Relaxed structures from a DFT study of these cases:
- an O vacancy with added 2 H near the interface of amorphous ZrO2 on amorphous SiO2
- an O vacancy near the interface of amorphous ZrO2 on amorphous SiO2

They can include metastable forms and reference structures, such as a clean host or a free molecule. Learned potentials proposed many of the starting structures, and made any amorphous part.

A periodic cell (H2O149Si35Zr40, charge +1, net moment 1 μB), relaxed in r2SCAN:
226
Lattice="11 0 0 0 11 0 0 0 24.5741" pbc="T T T"
Zr 8.062 7.384 0.009
Si 7.963 2.319 0.208
O 7.017 3.672 0.159
Zr 3.24 10.728 0.27
O 0.666 8.637 0.436
O 1.192 3.245 0.529
Zr 4.314 7.559 0.9
O 7.01 1.203 0.964
O 9.285 2.757 1.07
Zr 10.64 4.642 1.111
O 8.754 5.751 1.212
O 6.236 7.99 1.243
O 1.529 0.235 1.312
Zr 10.733 10.261 1.274
O 8.986 8.648 1.439
Zr 7.23 10.025 1.542
O 3.935 0.809 1.911
O 3.324 9.194 1.991
O 9.033 0.097 2.063
Zr 2.216 2.113 2.081
O 0.533 5.969 2.333
O 4.145 3.279 2.46
O 3.402 6.634 2.472
Zr 5.636 1.889 2.732
Zr 7.795 4.937 2.806
O 0.201 1.647 3.015
O 7.359 2.949 3.006
O 0.192 9.076 2.992
O 5.808 10.735 3.003
Zr 9.235 1.886 3.152
O 9.736 4.159 3.176
Zr 1.699 7.665 3.286
O 1.681 3.645 3.371
O 7.548 9.127 3.397
O 5.878 5.364 3.496
Zr 9.348 8.255 3.544
Zr 3.833 4.95 3.642
Zr 3.708 10.427 3.604
O 2.561 1.037 3.999
O 8.22 6.508 4.034
Zr 0.264 5.056 4.353
O 8.204 0.575 4.487
O 2.148 5.995 4.63
O 10.908 7.148 4.623
O 2.759 8.747 4.613
O 5.333 1.638 4.692
Zr 1.065 2.052 4.992
Zr 6.706 10.092 4.972
O 9.89 2.381 5.278
O 3.748 3.799 5.351
Zr 6.566 6.16 5.447
O 4.684 10.161 5.368
O 0.213 0.178 5.526
O 9.177 8.961 5.5
O 7.351 4.29 5.594
O 4.487 6.23 5.594
O 6.187 8.165 5.561
O 1.149 3.897 5.83
O 9.987 5.263 5.996
Zr 9.221 0.409 6.225
Zr 4.228 8.275 6.285
Zr 4.33 2.124 6.371
Zr 9.954 7.301 6.514
Zr 8.874 3.677 6.601
Zr 2.701 5.144 6.631
O 2.257 1.458 6.7
O 7.368 10.634 6.851
O 8.008 6.678 7.022
Zr 1.251 10.568 7.129
O 0.373 8.554 7.259
O 8.39 1.857 7.405
O 2.792 9.361 7.441
O 5.761 2.826 7.604
O 0.951 5.917 7.673
O 3.319 6.828 7.745
O 4.71 0.555 7.771
O 3.233 3.714 7.996
O 10.378 10.924 7.991
O 5.081 8.713 8.118
O 0.282 3.125 8.256
O 5.744 5.716 8.347
Zr 6.689 1.004 8.361
O 8.847 4.274 8.631
Zr 1.647 7.689 8.627
O 1.972 0.233 9.005
Zr 7.709 6.09 8.976
Zr 1.92 2.294 9.057
Zr 10.955 4.8 9.239
O 9.774 6.73 9.159
Zr 3.996 10.25 9.155
Zr 5.052 3.883 9.407
Zr 4.805 7.227 9.545
O 6.143 10.489 9.698
O 8.557 0.948 9.892
O 6.891 7.641 9.896
O 3.14 8.434 9.86
Zr 10.451 10.741 9.938
O 3.743 2.255 9.992
O 6.364 2.294 10.004
O 0.53 9.014 9.976
O 1.09 6.372 10.257
O 6.903 4.734 10.4
O 3.883 5.563 10.425
Zr 8.137 3.196 10.526
O 1.456 3.817 10.588
H 8.131 0.661 10.744
O 0.264 1.386 10.667
O 9.166 9.304 10.806
O 9.948 4.107 10.984
Zr 10.433 7.573 10.961
Zr 7.102 9.359 11.048
O 5.103 8.519 11.396
O 3.985 10.878 11.356
Zr 2.35 5.465 11.844
O 8.823 6.651 11.82
Zr 4.183 2.062 11.953
Zr 0.139 2.822 12.079
O 7.477 0.014 12.156
H 3.523 3.919 12.315
Si 4.239 9.577 12.294
O 8.435 2.393 12.374
O 2.193 1.838 12.595
O 0.652 7.017 12.609
O 5.866 1.955 12.999
O 2.915 9.027 13.022
Si 7.366 1.347 13.077
O 7.268 8.279 13.06
O 0.945 4.339 13.332
Si 8.375 7.073 13.292
O 3.335 6.275 13.376
O 5.293 9.929 13.517
O 0.065 1.956 13.909
Si 1.563 1.368 14.028
O 9.636 7.78 14.037
O 1.397 10.788 14.141
O 7.705 5.94 14.212
Si 0.187 7.285 14.155
Si 6.226 8.819 14.246
Si 2.192 9.436 14.417
O 7.744 0.99 14.613
O 9.525 4.161 14.599
O 5.378 7.519 14.622
Si 4.295 6.292 14.661
Si 0.129 4.45 14.783
O 4.981 4.82 14.778
O 1.081 8.392 14.86
O 2.605 1.889 15.136
O 0.299 6.018 15.117
Si 8.276 4.899 15.331
O 7.204 9.488 15.336
O 3.256 9.577 15.607
Si 7.835 10.932 15.818
O 7.115 3.895 15.85
O 0.559 3.709 16.138
Si 5.504 3.971 16.065
O 3.567 6.53 16.103
O 4.878 2.483 16.191
O 9.356 10.884 16.384
Si 3.392 1.962 16.549
O 8.796 5.753 16.599
O 6.966 0.324 17.125
O 0.454 1.28 17.178
Si 3.491 9.966 17.153
O 3.344 0.552 17.308
Si 0.941 2.828 17.432
O 4.968 4.726 17.407
O 2.551 2.936 17.532
Si 4.324 6.217 17.51
O 5.011 9.659 17.507
Si 10.089 0.542 17.676
O 5.622 7.149 17.731
Si 8.967 5.722 18.201
O 2.578 9.107 18.161
Si 6.296 10.313 18.187
O 9.22 1.687 18.453
O 10.347 6.444 18.619
O 7.195 9.026 18.612
O 8.82 4.218 18.742
O 3.285 6.552 18.7
O 0.257 3.301 18.822
O 10.346 10.408 18.797
Si 6.623 7.537 18.93
O 7.833 6.523 18.972
Si 9.717 3.003 19.269
Si 2.68 7.949 19.297
O 5.969 0.134 19.532
O 1.226 7.692 19.861
Si 10.728 7.172 20.011
Si 9.834 10.083 20.304
O 5.934 7.371 20.381
O 9.836 8.472 20.423
O 3.601 8.45 20.55
O 8.355 10.649 20.636
Si 6.927 0.381 20.805
O 9.552 2.83 20.881
O 7.106 1.97 20.978
O 10.58 6.08 21.213
O 10.838 10.828 21.347
Si 4.693 7.581 21.385
Si 8.23 2.763 21.823
O 3.967 6.213 21.868
O 6.167 10.822 22.117
O 7.698 4.235 22.22
O 1.075 7.487 22.713
O 5.318 8.389 22.666
Si 0.369 0.3 22.791
O 0.952 1.831 22.765
Si 10.73 6.526 22.766
O 2.561 4.062 22.934
O 5.148 4.151 22.957
Si 3.833 5.099 23.058
O 1.665 10.259 23.127
O 9.452 7.385 23.226
O 8.418 1.979 23.25
Si 6.066 9.709 23.254
Si 6.636 4.576 23.405
Si 1.937 2.76 23.683
Si 1.549 8.656 23.686
O 10.88 5.324 23.845
O 6.727 6.118 23.793
O 10.368 0.023 24.005
O 7.486 9.377 23.973
O 3.116 8.623 24.106
O 3.053 1.752 24.311
O 3.838 5.905 24.457
O 5.228 10.249 24.551

A periodic cell (H2O149Si35Zr40), relaxed in r2SCAN:
226
Lattice="11 0 0 0 11 0 0 0 24.5741" pbc="T T T"
O 6.99 3.667 0.046
Zr 8.038 7.353 0.071
Si 7.961 2.357 0.165
Zr 3.266 10.776 0.23
O 1.179 3.277 0.52
O 0.697 8.705 0.465
O 7.019 1.243 0.94
Zr 4.312 7.593 0.873
O 9.277 2.79 1.041
Zr 10.585 4.649 1.14
O 6.233 7.99 1.212
O 1.579 0.283 1.272
Zr 10.763 10.352 1.298
O 8.675 5.793 1.383
O 9.004 8.699 1.41
Zr 7.244 10.075 1.496
O 3.973 0.87 1.865
O 3.345 9.242 1.942
O 9.021 0.128 2.04
Zr 2.238 2.154 2.054
O 0.55 5.967 2.303
O 4.177 3.35 2.487
O 3.428 6.683 2.457
Zr 5.663 1.954 2.754
O 0.199 1.609 2.946
O 7.37 3.023 3.007
O 0.213 9.147 2.974
O 5.826 10.801 2.986
Zr 9.242 1.927 3.137
Zr 7.832 5.041 3.119
O 9.78 4.153 3.205
Zr 1.696 7.706 3.25
O 7.513 9.12 3.333
O 1.643 3.619 3.374
Zr 9.347 8.314 3.479
Zr 3.722 10.462 3.553
Zr 3.921 5.037 3.667
O 5.914 5.461 3.673
O 2.589 1.071 3.947
O 8.367 6.626 4.237
Zr 0.301 5.079 4.348
O 8.21 0.619 4.438
O 10.966 7.207 4.534
O 2.167 6.024 4.601
O 2.761 8.79 4.572
O 5.38 1.724 4.732
Zr 6.723 10.1 4.916
Zr 1.107 2.088 4.953
O 9.962 2.387 5.246
O 4.707 10.186 5.3
O 3.84 3.88 5.362
O 9.223 9.12 5.407
O 0.299 0.197 5.48
O 7.52 4.394 5.593
O 4.409 6.343 5.611
O 6.192 8.179 5.59
O 1.212 3.928 5.821
Zr 6.504 6.181 5.836
O 10.08 5.324 6.017
Zr 9.286 0.398 6.157
Zr 4.207 8.37 6.277
Zr 4.44 2.209 6.438
Zr 9.968 7.388 6.365
Zr 2.726 5.244 6.595
O 2.311 1.543 6.688
Zr 9.001 3.672 6.679
O 7.359 10.66 6.774
O 8.111 6.904 7.053
Zr 1.245 10.591 7.127
O 0.419 8.501 7.206
O 8.468 1.831 7.341
O 2.79 9.416 7.445
O 4.747 0.582 7.68
O 5.867 2.835 7.847
O 1.054 5.831 7.78
O 3.347 6.905 7.762
O 3.337 3.763 7.915
O 10.421 10.905 7.92
O 5.886 5.904 7.992
O 5.094 8.846 8.126
O 0.199 3.127 8.2
Zr 6.805 0.85 8.351
O 8.86 4.419 8.594
Zr 1.624 7.66 8.673
Zr 1.975 2.382 8.806
O 1.986 0.358 8.985
Zr 7.82 6.267 8.97
O 9.856 6.752 9.245
Zr 3.931 10.357 9.165
Zr 10.896 4.775 9.282
Zr 5.009 3.973 9.401
O 8.228 10.634 9.425
Zr 4.844 7.349 9.492
H 7.911 2.02 9.666
O 6.926 7.8 9.832
O 3.139 8.48 9.848
O 3.686 2.323 9.931
O 0.467 8.96 9.925
Zr 10.185 10.57 9.923
O 5.827 10.841 9.862
O 6.751 4.982 10.204
O 3.901 5.591 10.31
O 1.126 6.326 10.317
O 1.398 3.73 10.52
O 10.767 1.189 10.839
O 5.853 2.804 10.872
Zr 7.866 3.448 10.89
Zr 7.194 9.609 10.916
O 9.867 3.991 11.031
Zr 10.466 7.548 11.085
O 9.28 9.194 11.227
O 5.133 8.619 11.298
O 3.812 10.869 11.469
O 8.802 6.462 11.749
Zr 2.342 5.405 11.828
Zr 4.194 1.935 11.886
Zr 0.157 2.714 12.014
H 3.571 3.849 12.155
O 7.362 0.014 12.294
Si 4.218 9.525 12.291
O 2.167 1.82 12.501
O 8.025 2.53 12.633
O 0.736 6.941 12.651
O 7.257 8.195 12.984
O 2.903 8.889 12.997
Si 7.138 1.298 13.242
Si 8.336 6.976 13.193
O 5.557 1.684 13.285
O 0.97 4.305 13.312
O 3.406 6.169 13.32
O 5.233 9.81 13.554
O 0.107 1.905 13.89
O 9.63 7.647 13.928
Si 1.628 1.387 13.988
O 7.697 5.842 14.148
Si 0.189 7.239 14.16
Si 6.244 8.719 14.186
O 1.653 10.817 14.212
Si 2.23 9.351 14.401
O 9.572 4.147 14.615
Si 4.34 6.19 14.625
O 5.433 7.397 14.605
O 7.655 0.957 14.74
Si 0.179 4.425 14.77
O 5.011 4.712 14.768
O 0.967 8.463 14.808
O 2.663 2.052 15.034
O 0.359 5.994 15.139
Si 8.298 4.872 15.312
O 7.197 9.391 15.31
O 3.29 9.29 15.606
O 7.154 3.869 15.883
Si 7.793 10.823 15.855
O 0.61 3.684 16.13
Si 5.54 3.904 16.078
O 3.574 6.426 16.05
O 4.934 2.412 16.237
O 9.324 10.788 16.402
Si 3.414 1.922 16.464
O 8.799 5.783 16.559
O 3.282 0.444 17.056
O 0.433 1.233 17.117
Si 3.449 9.857 17.103
O 6.932 0.192 17.172
Si 0.965 2.761 17.399
O 4.97 4.671 17.405
O 2.575 2.818 17.526
Si 4.316 6.16 17.473
Si 10.081 0.497 17.65
O 4.927 9.594 17.624
O 5.614 7.091 17.703
O 2.477 9.078 18.13
Si 8.978 5.712 18.161
Si 6.242 10.232 18.253
O 9.217 1.653 18.419
O 10.336 6.449 18.626
O 3.261 6.531 18.641
O 8.871 4.188 18.652
O 7.142 8.95 18.682
O 0.287 3.23 18.797
O 10.369 10.398 18.799
Si 6.591 7.446 18.933
O 7.818 6.451 18.957
Si 9.735 2.97 19.219
Si 2.658 7.922 19.258
O 5.939 0.096 19.575
O 1.239 7.628 19.895
Si 10.721 7.16 20.029
Si 9.842 10.087 20.302
O 5.893 7.23 20.372
O 9.853 8.478 20.428
O 3.623 8.458 20.464
O 8.355 10.641 20.611
Si 6.936 0.384 20.806
O 9.56 2.835 20.832
O 7.122 1.974 20.935
O 10.541 6.09 21.244
O 10.827 10.851 21.345
Si 4.667 7.583 21.353
Si 8.241 2.777 21.78
O 3.872 6.272 21.871
O 7.686 4.25 22.134
O 6.206 10.867 22.148
O 5.322 8.426 22.593
O 1.029 7.509 22.75
Si 0.364 0.329 22.787
O 0.941 1.863 22.75
Si 10.674 6.56 22.796
O 2.527 4.107 22.924
O 5.126 4.209 22.864
Si 3.805 5.135 23.041
O 1.662 10.288 23.107
O 8.448 2.007 23.21
O 9.408 7.43 23.25
Si 6.084 9.708 23.238
Si 6.625 4.595 23.323
Si 1.918 2.798 23.672
O 6.747 6.131 23.727
Si 1.541 8.691 23.692
O 10.784 5.35 23.873
O 10.374 0.06 24.007
O 7.49 9.364 23.965
O 3.121 8.649 24.063
O 3.06 1.802 24.269
O 3.851 5.918 24.45
O 5.245 10.246 24.537

A periodic cell (H2O149Si35Zr40, charge +3, net moment 1 μB), relaxed in r2SCAN:
226
Lattice="11 0 0 0 11 0 0 0 24.5741" pbc="T T T"
Si 7.952 2.309 0.218
Zr 3.247 10.723 0.225
O 7.042 3.707 0.266
O 0.645 8.632 0.396
O 1.187 3.246 0.499
Zr 4.308 7.542 0.856
O 6.995 1.204 0.982
Zr 10.669 4.661 1.046
O 9.283 2.741 1.063
O 8.816 5.763 1.089
O 6.218 8.029 1.215
Zr 10.738 10.26 1.246
O 1.539 0.215 1.294
O 8.964 8.635 1.396
Zr 7.203 10.007 1.506
O 3.957 0.788 1.874
Zr 2.229 2.095 2.023
O 3.319 9.165 1.974
O 9.024 0.068 2.065
O 0.542 5.968 2.315
O 4.134 3.252 2.45
O 3.392 6.607 2.453
Zr 7.771 4.885 2.583
Zr 5.627 1.875 2.724
O 0.188 1.639 2.987
O 7.356 2.933 3.029
O 0.178 9.046 2.961
O 5.802 10.726 3.015
Zr 9.223 1.862 3.112
O 9.709 4.17 3.112
Zr 1.688 7.643 3.249
O 1.686 3.631 3.359
O 5.865 5.314 3.387
O 7.526 9.098 3.367
Zr 9.327 8.221 3.468
Zr 3.793 4.935 3.609
Zr 3.701 10.403 3.567
O 2.537 1.007 3.905
O 8.184 6.446 3.87
Zr 0.227 5.034 4.307
O 8.178 0.555 4.501
O 2.111 5.967 4.63
O 10.871 7.129 4.591
O 2.762 8.707 4.599
O 5.319 1.633 4.707
Zr 1.068 2.03 4.923
Zr 6.701 10.057 4.942
O 9.846 2.371 5.239
Zr 6.555 6.156 5.248
O 3.719 3.772 5.366
O 4.675 10.138 5.359
O 0.178 0.18 5.537
O 4.474 6.207 5.501
O 6.158 8.141 5.545
O 9.128 8.938 5.453
O 7.17 4.295 5.715
O 1.096 3.863 5.83
O 9.921 5.251 5.934
Zr 9.21 0.418 6.209
Zr 4.198 8.23 6.212
Zr 4.308 2.101 6.349
O 2.328 1.358 6.519
Zr 8.798 3.678 6.493
Zr 9.938 7.324 6.456
Zr 2.646 5.079 6.606
O 7.977 6.684 6.944
O 7.353 10.617 6.876
Zr 1.258 10.655 7.142
O 0.331 8.608 7.225
O 8.364 1.872 7.417
O 2.757 9.366 7.442
O 0.873 5.94 7.642
O 5.784 2.791 7.69
O 3.26 6.801 7.69
O 4.708 0.559 7.807
O 10.405 0.03 8.037
O 3.242 3.68 8.044
O 5.038 8.658 8.105
Zr 6.697 0.921 8.332
O 5.661 5.698 8.349
O 0.442 3.15 8.407
O 8.897 4.279 8.543
Zr 1.613 7.718 8.547
Zr 7.689 6.109 8.845
O 2.016 0.33 9.046
O 9.72 6.787 9.117
Zr 3.988 10.154 9.077
Zr 10.935 4.86 9.21
Zr 5.074 3.873 9.293
Zr 1.927 2.35 9.433
Zr 4.748 7.163 9.544
O 6.127 10.438 9.711
O 6.885 7.634 9.816
O 8.531 0.965 9.857
O 3.101 8.38 9.859
O 0.509 9.084 9.941
Zr 10.491 10.835 9.971
O 6.28 2.229 10.188
O 3.805 2.505 10.241
O 6.922 4.655 10.246
O 1.039 6.427 10.223
Zr 8.213 3.181 10.333
O 3.813 5.517 10.496
H 8.073 0.659 10.69
O 0.305 1.507 10.788
O 1.369 3.898 10.848
O 9.157 9.401 10.814
O 9.82 4.248 10.934
Zr 10.375 7.642 10.89
Zr 7.102 9.272 11.035
O 3.998 10.695 11.331
O 5.122 8.361 11.387
Zr 4.802 1.591 11.77
O 8.774 6.736 11.759
Zr 2.178 5.588 11.868
H 5.019 4.056 12.012
O 7.313 0.098 12.056
Zr 10.879 2.944 12.24
O 8.741 2.301 12.288
Si 4.223 9.373 12.279
O 0.606 7.06 12.573
O 3.133 2.059 12.721
O 2.929 8.754 12.993
Si 7.59 1.362 13.057
O 6.188 2.171 13.083
O 7.228 8.256 13.061
Si 8.337 7.045 13.261
O 0.952 4.388 13.405
O 3.36 6.066 13.39
O 5.241 9.848 13.499
O 0.579 1.769 13.633
Si 2.153 1.551 13.912
O 9.563 7.766 14.031
O 2.336 10.972 14.037
O 7.738 5.83 14.122
Si 0.146 7.453 14.113
Si 6.202 8.773 14.277
Si 2.317 9.427 14.364
O 8.031 0.889 14.524
O 9.678 4.19 14.583
O 5.374 7.444 14.622
O 0.85 8.813 14.567
Si 4.321 6.171 14.686
O 5.069 4.735 14.814
Si 0.248 4.641 14.899
O 0.429 6.235 15.116
O 2.645 2.31 15.224
Si 8.338 4.854 15.294
O 7.22 9.482 15.302
O 3.199 9.183 15.67
O 7.214 3.827 15.844
Si 7.961 10.881 15.79
Si 5.602 3.932 16.134
O 3.552 6.382 16.101
O 0.651 3.915 16.26
O 4.955 2.462 16.374
O 9.459 10.821 16.396
O 8.867 5.748 16.52
Si 3.414 2.014 16.614
O 7.083 0.375 17.047
O 3.188 0.479 17.016
O 0.434 1.398 17.131
Si 3.503 9.909 17.087
O 5.073 9.832 17.308
O 5.125 4.783 17.444
Si 0.976 2.9 17.5
Si 4.314 6.198 17.533
Si 10.132 0.587 17.675
O 2.586 2.895 17.699
O 5.477 7.295 17.749
Si 8.952 5.747 18.141
Si 6.332 10.401 18.095
O 2.722 9.118 18.239
O 9.22 1.713 18.436
O 10.306 6.498 18.572
O 7.172 9.083 18.552
O 8.809 4.252 18.707
O 3.24 6.49 18.706
O 7.748 6.543 18.791
O 10.423 10.473 18.805
O 0.244 3.337 18.876
Si 6.584 7.605 18.882
Si 9.69 3.035 19.267
Si 2.7 7.914 19.322
O 5.979 0.223 19.43
O 1.205 7.741 19.805
Si 10.712 7.213 19.962
Si 9.832 10.116 20.275
O 5.991 7.423 20.375
O 9.804 8.502 20.374
O 3.597 8.362 20.607
O 8.351 10.707 20.56
Si 6.907 0.404 20.74
O 9.482 2.866 20.875
O 7.042 1.988 20.999
O 10.584 6.1 21.15
Si 4.745 7.533 21.393
O 10.812 10.825 21.358
Si 8.172 2.78 21.828
O 4.085 6.124 21.847
O 6.137 10.749 22.003
O 7.66 4.248 22.282
O 0.941 1.836 22.74
Si 10.748 6.528 22.703
O 1.079 7.506 22.661
O 5.337 8.335 22.699
Si 0.358 0.309 22.782
O 2.558 4.045 22.891
O 5.136 4.078 23.085
Si 3.839 5.058 23.058
O 1.659 10.271 23.117
O 9.45 7.363 23.163
Si 6.065 9.703 23.203
O 8.357 1.984 23.255
Si 6.613 4.57 23.48
Si 1.928 2.758 23.649
Si 1.542 8.662 23.652
O 10.928 5.332 23.785
O 6.666 6.112 23.873
O 7.491 9.405 23.933
O 10.361 0.051 24.006
O 3.108 8.628 24.087
O 3.035 1.755 24.308
O 3.773 5.903 24.433
Zr 8.064 7.41 24.504
O 5.233 10.281 24.49

A periodic cell (H2O149Si35Zr40, charge +1, net moment 1 μB), relaxed in r2SCAN:
226
Lattice="11 0 0 0 11 0 0 0 24.5741" pbc="T T T"
Si 7.953 2.326 0.22
O 7.036 3.715 0.217
Zr 3.272 10.738 0.25
O 0.662 8.652 0.428
O 1.2 3.26 0.508
Zr 4.315 7.556 0.898
O 7.005 1.219 0.98
O 9.287 2.766 1.055
Zr 10.662 4.659 1.077
O 8.8 5.766 1.108
O 6.232 8.032 1.228
O 1.56 0.226 1.298
Zr 10.755 10.284 1.295
O 8.971 8.651 1.433
Zr 7.225 10.038 1.547
O 3.966 0.819 1.886
O 3.368 9.204 1.96
O 9.032 0.095 2.058
Zr 2.233 2.112 2.052
O 0.541 5.968 2.318
O 4.136 3.272 2.483
O 3.386 6.636 2.468
Zr 7.772 4.919 2.635
Zr 5.629 1.898 2.787
O 0.2 1.633 2.965
O 7.361 2.957 3.012
O 0.181 9.068 2.993
O 5.803 10.756 3.022
Zr 9.241 1.891 3.131
O 9.714 4.186 3.116
Zr 1.67 7.638 3.288
O 1.671 3.635 3.369
O 5.868 5.355 3.386
O 7.543 9.153 3.408
Zr 9.33 8.253 3.537
Zr 3.81 4.958 3.65
Zr 3.701 10.422 3.581
O 2.542 1.023 3.918
O 8.192 6.482 3.895
Zr 0.235 5.035 4.337
O 8.195 0.589 4.48
O 2.116 5.983 4.625
O 10.882 7.13 4.613
O 2.758 8.733 4.589
O 5.337 1.658 4.755
Zr 1.085 2.047 4.956
Zr 6.683 10.122 4.993
O 9.891 2.41 5.202
Zr 6.564 6.186 5.291
O 3.731 3.799 5.375
O 4.657 10.162 5.359
O 0.205 0.194 5.507
O 4.487 6.234 5.5
O 6.164 8.18 5.538
O 9.172 8.941 5.501
O 7.191 4.298 5.649
O 1.12 3.886 5.836
O 9.93 5.252 5.947
Zr 9.22 0.392 6.206
Zr 4.211 8.262 6.234
Zr 4.347 2.157 6.451
Zr 8.794 3.669 6.497
Zr 9.956 7.29 6.524
O 2.327 1.399 6.576
Zr 2.665 5.104 6.643
O 7.964 6.682 6.924
O 7.366 10.659 6.856
Zr 1.269 10.63 7.112
O 0.376 8.597 7.221
O 8.45 1.86 7.36
O 2.797 9.396 7.427
O 0.884 5.96 7.618
O 3.277 6.842 7.676
O 4.752 0.573 7.783
O 5.769 2.852 7.765
O 10.397 10.959 7.997
O 3.205 3.736 8.057
O 5.068 8.693 8.098
O 0.37 3.12 8.333
O 5.635 5.716 8.348
Zr 6.771 1.059 8.439
O 8.865 4.297 8.508
Zr 1.639 7.727 8.57
Zr 7.631 6.057 8.835
O 1.902 0.255 9.036
O 9.709 6.776 9.049
Zr 4.032 10.237 9.085
Zr 10.898 4.815 9.171
Zr 1.876 2.295 9.357
Zr 4.989 3.89 9.491
Zr 4.77 7.212 9.526
O 6.164 10.438 9.707
O 6.904 7.604 9.828
O 3.128 8.433 9.84
O 8.599 0.895 9.893
Zr 10.535 10.783 9.931
O 3.77 2.204 9.984
O 0.536 9.021 9.96
O 6.867 4.662 10.25
O 1.022 6.391 10.194
O 6.228 2.149 10.307
Zr 8.114 3.131 10.339
O 3.747 5.59 10.431
O 9.184 9.325 10.74
H 8.197 0.588 10.753
O 0.326 1.456 10.779
O 1.399 3.865 10.765
Zr 10.352 7.585 10.848
O 9.85 4.189 10.884
Zr 7.124 9.292 11.004
O 4.017 10.754 11.327
O 5.14 8.398 11.375
H 4.783 3.715 11.507
Zr 4.678 1.787 11.822
Zr 2.173 5.55 11.806
O 8.796 6.66 11.779
O 7.527 10.974 12.123
Zr 10.869 2.895 12.167
Si 4.248 9.432 12.249
O 8.749 2.271 12.323
O 0.617 7.039 12.544
O 2.874 2.123 12.648
O 7.24 8.227 13.047
O 2.953 8.797 12.963
Si 7.633 1.288 13.073
O 6.179 1.989 13.123
Si 8.346 7.024 13.26
O 0.905 4.358 13.363
O 3.326 6.062 13.368
O 5.264 9.852 13.494
O 0.423 1.777 13.716
Si 2.008 1.562 13.896
O 9.58 7.745 14.024
O 2.236 10.984 14.021
Si 0.165 7.418 14.079
O 7.716 5.852 14.164
Si 6.206 8.752 14.24
Si 2.317 9.436 14.326
O 8.061 0.867 14.573
O 9.637 4.195 14.617
Si 4.299 6.17 14.644
O 5.359 7.433 14.589
O 0.883 8.761 14.568
O 5.041 4.729 14.8
Si 0.22 4.609 14.855
O 0.428 6.198 15.09
O 2.62 2.284 15.19
Si 8.316 4.869 15.318
O 7.202 9.44 15.312
O 3.225 9.223 15.63
Si 7.941 10.838 15.801
O 7.188 3.844 15.868
Si 5.574 3.928 16.114
O 3.552 6.399 16.078
O 0.636 3.89 16.225
O 4.934 2.454 16.342
O 9.423 10.75 16.459
Si 3.393 2.005 16.573
O 8.84 5.758 16.557
O 7.037 0.335 17.046
O 3.19 0.478 17.011
O 0.41 1.375 17.112
Si 3.476 9.905 17.072
O 5.076 4.757 17.434
O 5.021 9.785 17.412
Si 0.958 2.882 17.459
Si 4.317 6.199 17.5
Si 10.123 0.561 17.685
O 2.566 2.879 17.666
O 5.528 7.246 17.713
Si 6.314 10.376 18.121
Si 8.952 5.737 18.169
O 2.635 9.111 18.188
O 9.21 1.693 18.442
O 10.315 6.474 18.605
O 7.167 9.064 18.573
O 8.805 4.236 18.723
O 3.259 6.518 18.682
O 0.239 3.32 18.845
O 10.461 10.485 18.84
O 7.772 6.537 18.857
Si 6.585 7.58 18.885
Si 9.694 3.017 19.263
Si 2.691 7.929 19.295
O 5.997 0.217 19.455
O 1.218 7.708 19.827
Si 10.719 7.2 19.99
Si 9.858 10.119 20.302
O 5.953 7.391 20.359
O 9.827 8.505 20.387
O 3.602 8.412 20.557
O 8.373 10.703 20.57
Si 6.935 0.414 20.753
O 9.517 2.854 20.875
O 7.08 2.001 20.98
O 10.584 6.106 21.189
Si 4.72 7.571 21.382
O 10.828 10.826 21.39
Si 8.204 2.786 21.83
O 4.022 6.187 21.859
O 6.175 10.792 22.033
O 7.692 4.26 22.254
Si 10.748 6.547 22.743
O 1.082 7.523 22.689
O 5.34 8.386 22.658
Si 0.377 0.317 22.815
O 0.957 1.846 22.754
O 2.573 4.063 22.905
O 5.158 4.136 23.009
Si 3.844 5.092 23.061
O 1.678 10.279 23.135
O 9.46 7.398 23.192
Si 6.085 9.723 23.215
O 8.375 1.992 23.253
Si 6.637 4.599 23.445
Si 1.946 2.772 23.667
Si 1.557 8.674 23.685
O 10.923 5.345 23.809
O 6.703 6.142 23.827
O 7.503 9.409 23.944
O 10.38 0.061 24.034
O 3.126 8.626 24.097
O 3.058 1.768 24.303
O 3.815 5.907 24.451
Zr 8.075 7.428 24.549
O 5.248 10.297 24.492
